Crystal	Symmetry	Theory	Elastic constant C44 [GPa]	Poisson's ratio (Hill average)	Longitudinal speed of sound in a polycrystal [km/s]	Transverse speed of sound in a polycrystal [km/s]	Elastic Debye temperature [K]
LiNbO3-type ZnSnO3	-	SevenNet-l3i5+D3(BJ) (machine-learned potential)	65.91	0.318	6.296	3.253	480.1
Zr2PdAl	P4/mmm	MACE-MPA-0 (machine-learned potential)	58.08	0.362	4.832	2.246	282.4